First-principles data

| formula | case | functional | remark | result |
|---|---|---|---|---|
| acetic acid adsorbed on β-Si3N4(0001) with 6.0 Cl and 6.0 NH per nm² | coverage 0.67 per nm², intact | ωB97M-V//r2SCAN+rVV10 | not checked against measurements | adsorption energy, negative when adsorption is favourable -0.31 eV |
| SiHCl3 adsorbed on hydroxylated hexagonal La2O3(0001), with 10.0 OH per nm² | coverage 0.83 per nm², intact | ωB97M-V//r2SCAN+rVV10 | not checked against measurements; one of several forms of this termination; the surface is metastable, as it has a lower form; at best metastable, as a reacted form is lower in r2SCAN+rVV10 | adsorption energy, negative when adsorption is favourable -2.19 eV |
| HBr on the (101) surface of α-cristobalite SiO2 carrying 4.9 Cl atoms per nm² | coverage 0.61 per nm², intact | RPBE-D3//r2SCAN+rVV10 | not checked against measurements | adsorption energy, negative when adsorption is favourable -0.13 eV |
| N2 adsorbed on Ir(111) precovered with 2.9 CH2CHCH2 per nm² | 1.03 nm² cell | rev-vdW-DF2 | this method missed its lab check on clean surfaces | surface binding energy of the adsorbate, Eb (negative if bound) -0.53 eV; ΔE_ads relative to the clean surface (positive = weaker adsorption) 0.10 eV |
| HCOOH adsorbed on Mo(110) precovered with 1.8 CH2CHCHCH2 per nm² | 1.12 nm² cell | optB88-vdW//rev-vdW-DF2 | the same calculation in rev-vdW-DF2 missed its lab check on clean surfaces; the layer has a lower arrangement that the search missed | surface binding energy of the adsorbate, Eb (negative if bound) -1.69 eV; ΔE_ads relative to the clean surface (positive = weaker adsorption) 0.03 eV |
| adsorbed WBr5 on tetragonal WSi2(112) (Si termination, 7.2 H/nm² preadsorbed) | 1.24 nm² cell | rev-vdW-DF2 | this method missed its lab check on clean surfaces; the layer rearranges into a higher form than its reference, and a lower one may exist | surface binding energy of the adsorbate, Eb (negative if bound) -1.87 eV; ΔE_ads relative to the clean surface (positive = weaker adsorption) 1.55 eV |
| adsorbed I atom on the Si-terminated (011) surface of PtSi (cell axes b < a < c) carrying 15.8 preadsorbed Si per nm² | 1.58 nm² cell | r2SCAN+rVV10//rev-vdW-DF2 | the same calculation in rev-vdW-DF2 missed its lab check on clean surfaces; the surface itself rearranges; the layer rearranges into a lower form than its reference; the search may have missed a lower arrangement of the layer | surface binding energy of the adsorbate, Eb (negative if bound) -2.69 eV; ΔE_ads relative to the clean surface (positive = weaker adsorption) 0.19 eV |
| SiHMe3 adsorbed on hydroxylated β-Ga2O3(010), with 5.8 terminal OH and 5.8 bridging OH per nm² | coverage 0.73 per nm², intact | HSE06-D3//r2SCAN+rVV10 | not checked against measurements | adsorption energy, negative when adsorption is favourable -0.66 eV |
| CH3CH(CH3)NH2 on the Co/Si-terminated (110) surface of CoSi2 | - | optB88-vdW//rev-vdW-DF2 | the same calculation in rev-vdW-DF2 missed its lab check | surface binding energy of the adsorbate, Eb (negative if bound) -1.35 eV; formation energy w.r.t. CH4(g) + NH3(g) + H2(g) 0.73 eV |
| adsorbed SiCl4 on tetragonal MoSi2(112) (Si termination, 5.6 I/nm² preadsorbed) | 1.24 nm² cell | optB88-vdW//rev-vdW-DF2 | the same calculation in rev-vdW-DF2 missed its lab check on clean surfaces; the surface itself rearranges | surface binding energy of the adsorbate, Eb (negative if bound) -0.42 eV; ΔE_ads relative to the clean surface (positive = weaker adsorption) 0.09 eV |
| Al(CH3)Cl2 on the Al/Ru-terminated (110) surface of RuAl | - | optB88-vdW//rev-vdW-DF2 | the same calculation in rev-vdW-DF2 missed its lab check | surface binding energy of the adsorbate, Eb (negative if bound) -2.11 eV; formation energy referenced to solid Al and gas-phase CH4, HCl and H2 -3.89 eV |
| SiH3N(CH3)2 adsorbed on a silicon-terminated TaSi2(10-12) slab precovered with 7.9 bromine atoms per nm² | 1.53 nm² cell | r2SCAN+rVV10//rev-vdW-DF2 | the same calculation in rev-vdW-DF2 missed its lab check on clean surfaces; the surface itself rearranges; an adsorbed state may be short-lived; it may split as it lands; the layer has a lower arrangement that the search missed; may include a further rebuilding of the surface | surface binding energy of the adsorbate, Eb (negative if bound) -0.41 eV |